Simulation summary

## HfO2 (space group Pca21), Ti on Hf's site next to interstitial H, charge -3, spin 1, about C1 symmetry, nucleus: O with 3 Hf at 2.04 to 2.32 Å, 1 H at 2.15 Å and 1 Ti at 2.25 Å, 2.25 Å from the atom with the most spin
PBEsol on HSE06 geometries results
remark: the electron may be partly the host's own
isotropic ¹⁷O hyperfine coupling a: 2.40 MHz
axial ¹⁷O hyperfine coupling b (A∥ = a + 2b): -0.67 MHz
quadrupole coupling eQVzz/h of ¹⁷O: 0.64 MHz
net spin on the atom (in its Voronoi cell): 0.029 electrons